Calculated properties

Crystal & Case & Method & Remark & Vertical (-2 → -1) level relative to the valence band maximum of 4H-SiC [eV] & E$_{relax}$ after vertical transition (-2 → -1) [eV] & ΔQ (-1/-2) [amu^½ Å] \\
\hline
interstitial C near the interface of nitrided SiO2 on the polar faces of 4H-SiC & 0.6 Å into the amorphous SiO2 from interface 2, the C face, (000-1), of 4H-SiC against nitrided SiO2, bonded to 1 C + 3 Si at charge +2, bonded to 1 C + 2 Si at charge -4 & HSE06 hybrid DFT & one site in one model; one charge is only metastable; includes a wider rearrangement of the stack; its rebonding leaves an atom further out short of a bond; the defect moves or rebonds away from this site; this method missed its lab check; includes rebonding & 1.63 & 2.23 & 15.5 \\